Formula, Symmetry, System, Theory, Result
Lu1 Nb2 O8 Y1, "Cm, no. 8", -, PBEsol, volume per atom 15 A^3/atom
ordered In₀.₈Ga₀.₂As₀.₈Sb₀.₂, "I4̄m2, no. 119", +1.5% isotropic strain within the (001) plane, PBE0, calculated direct band gap 0.487 eV
Ge1 In2 O6 Zn1, "R3, no. 146", -, r2SCAN+D3(BJ), volume per atom 11 A^3/atom
ordered BeMgSe₁.₅Te₀.₅, "R3m, no. 160", +2% strain applied along the [11̄00] axis, r²SCAN, static relative permittivity 9
MgZnO2, Cm, -, MACE-MPA-0 (machine-learned potential), formation energy from the elements -2.2 eV per atom
NbPdCu4, F-43m, -, MS1, formation energy from the elements -0.1 eV per atom
Y3ZnAl3Si2, P-62m, -, HSE06, bulk modulus K 88 GPa
I1 Mg1 S1 Sb1 Se1, "C2/m, no. 12", -, r2SCAN+SOC, volume per atom 27 A^3/atom
Cu1 In3 La4, "Pmm2, no. 25", -1% strain applied along the [010] axis, r²SCAN, calculated electronic band gap 0.0 eV
Ag1 Al2 Pd1, "P4/mmm, no. 123", -, PET-OMat-S (machine-learned potential), volume per atom 16 A^3/atom
Cd1 Pb3 S1 Se1 Te2, "Cm, no. 8", -, PBEsol, polycrystalline shear wave velocity 1.597 km s⁻¹; Debye temperature from elastic constants 169.5 K
Au2 S3 Si1, "Cc, no. 9", -, r²SCAN, direction-averaged hole mass mh (harmonic mean) 0.698 mₑ